Computed values

The (10-14) face of ordered Mg<sub>0.5</sub>Zn<sub>0.5</sub>Te (R3m) (a half-occupied layer of MgZn termination above Te, from the bulk band edges) was studied in hybrid DFT (HSE06), where its EA equals 4.02 eV.
Within r²SCAN+rVV10 with HSE06 band edges, La on Sr's site in Ba3Sr3Sb2N2 (P63/mmc) (in the growth that favours it most) is found to have a charge-state +1 formation energy (E<sub>F</sub> at the VB maximum) of -0.66 eV and a charge-state 0 formation energy (E<sub>F</sub> at the VB maximum) of 0.68 eV.
Within r²SCAN with HSE06 band edges, Sn on In's site in Sc2In4O9 (P-3c1) (site 4d at 1/3 2/3 0.31) is found to have a (0/+1) level relative to the valence band maximum of 3.99 eV and a (0/+1) level's depth below the conduction band minimum of 0.02 eV.
The (101) surface of Co2IrO6 (P42/mnm) (ending in O over Co, O and O, from the bulk band edges) was studied in r²SCAN+U, where its ionization energy equals 5.78 eV.
Within DFT (r2SCAN), the (001) face of VRhZn (P4/nmm) (Zn termination above Rh) is found to have a mean in-plane tensile surface stress of 2.1 N/m.
The (011) face of CuMn(PO<sub>4</sub>)<sub>2</sub> (P2<sub>1</sub>/m) (O termination above Cu and O, from the bulk band edges) was studied in hybrid DFT (HSE06), where its EA equals 7.73 eV.
The (001) surface of BaPd2S4 (P21/m) (ending in half a plane of Ba2S2 over S, from the bulk band edges) was studied in DFT (r2SCAN), where its EA equals 2.79 eV.
The (10-10) surface of Sm2Zn6Ge3 (P-62m) (ending in half a plane of Zn2Ge over Zn) was studied in DFT (r2SCAN), where its mean in-plane tensile surface stress equals 1.3 N/m.
Within DFT (r2SCAN), the (100) face of La<sub>2</sub>InGe<sub>2</sub> (P4/mbm) (a half-occupied layer of In termination above Ge) is found to have a displacement of surface indium atoms away from the middle of the slab of -0.32 Å.
Within r²SCAN with HSE06 band edges, the oxygen vacancy in LaCO (C2/m) (remark: further charges may be stable) is found to have a (+1/+2) level relative to the valence band maximum of 2.98 eV and a (+1/+2) level's depth below the conduction band minimum of 1.44 eV.
Within r²SCAN on a learned potential's paths, interstitial lithium diffusion in RbLiMo<sub>3</sub>O<sub>10</sub> (Pnma) (ion charge: 1, path: the easiest that leads in all three directions) is found to have a 3D migration barrier of 0.92 eV.
Within hybrid DFT (HSE06), a tantalum-on-hafnium substitution next to an aluminum-on-hafnium substitution in ordered Hf<sub>0.5</sub>Zr<sub>0.5</sub>O<sub>2</sub> (Pc) (an ordered alloy) (remark: the host may rearrange around Al_Hf–Ta_Hf(+2)) is found to have a net spin magnetic moment m<sub>s</sub> at defect charge +2 of 2 μB.
The (010) face of CaBiVO<sub>5</sub> (Pbca) (O termination above Ca, from the bulk band edges) was studied in hybrid DFT (HSE06), where its EA equals 2.29 eV.
The (210) face of ordered Mg<sub>0.125</sub>Cd<sub>0.875</sub>Te (F-43m) (a half-occupied layer of Te termination above 4 Cd, from the bulk band edges) was studied in r²SCAN+rVV10, where its EA equals 4.58 eV.
The (001) surface of CsKMo3O10 (P-1) (ending in O over Cs, from the bulk band edges) was studied in hybrid DFT (HSE06), where its ionization energy equals 7.61 eV.
Within r²SCAN+rVV10 with HSE06 band edges, a nitrogen-on-tellurium substitution in ordered ZnTe<sub>0.5</sub>Se<sub>0.5</sub> (Cm) (site 2a at 0.43 0 0.8, in the growth that favours it most) is found to have a charge-state 0 formation energy (E<sub>F</sub> at the VB maximum) of 2.60 eV and a charge-state -1 formation energy (E<sub>F</sub> at the VB maximum) of 2.65 eV.
Within DFT (r2SCAN), a random solid solution of Cu<sub>2</sub>CdSiSe<sub>2</sub>S<sub>2</sub> (Pmn2<sub>1</sub>) is found to have a mixing energy per atom (ΔE<sub>mix</sub>) of 7.7 meV per atom, an enthalpic interaction parameter of 0.062 eV per shared site, a theoretical density of 4.91 g/cm^3 and a (V − V<sub>Vegard</sub>)/V<sub>Vegard</sub> of -0.1 %.
Within DFT (r2SCAN), the aluminum vacancy next to a carbon-on-aluminum substitution in α-Al<sub>2</sub>O<sub>3</sub> (R-3c) (remark: C_Al–v_Al(-4) may not be converged; v_Al can rearrange into a lower defect) is found to have a binding energy of the complex (energy released on pairing) for C<sub>Al</sub><sup>-1</sup> + V<sub>Al</sub><sup>-3</sup> -> (C<sub>Al</sub>–V<sub>Al</sub>)<sup>-4</sup> of -0.39 eV.
An yttrium-on-thorium substitution in ThOSe (P4/nmm) (in the growth that favours it most) was studied in r²SCAN with HSE06 band edges, where its charge-state 0 formation energy (E<sub>F</sub> at the VB maximum) equals 0.73 eV and its charge-state -1 formation energy (E<sub>F</sub> at the VB maximum) equals 0.74 eV.
Within r²SCAN+rVV10, C14H6CoKN2O8 (I41/a) is found to have a monolayer thickness t (top to bottom atomic plane) of 11.22 Å, a monolayer strain on release from the crystal of -1.0 %, a stacking period per layer in the parent crystal of 7.11 Å and a closest atomic contact between neighboring layers of 2.20 Å.
A magnesium-on-aluminum antisite in T2-MgAl<sub>2</sub>C<sub>2</sub> was studied in r²SCAN with HSE06 band edges (remark: further charges may be stable), where its unpaired-spin count for q = 0 equals 1 and its unpaired-spin count for q = -1 equals 0.00.
Within r²SCAN with HSE06 band edges, the oxygen vacancy in orthorhombic Sb<sub>2</sub>O<sub>3</sub> (Pccn) (site 4c at 0.25 0.25 0.52, in the growth that favours it most) (remark: further charges may be stable) is found to have a charge-state +2 formation energy (E<sub>F</sub> at the VB maximum) of -2.83 eV and a charge-state 0 formation energy (E<sub>F</sub> at the VB maximum) of 1.24 eV.
A vanadium-on-hafnium substitution in BaHfN<sub>2</sub> (P4/nmm) was studied in r²SCAN with HSE06 band edges, where its (0/+1) level relative to the valence band maximum equals 1.38 eV and its (0/+1) level's depth below the conduction band minimum equals 0.91 eV.
Within DFT (r2SCAN), the (001) surface of LaFe2AsN (Cmcm) (ending in half a plane of LaAs over Fe) is found to have a magnetic moment within the atomic spheres of the uppermost Fe atoms of 2.81 μB.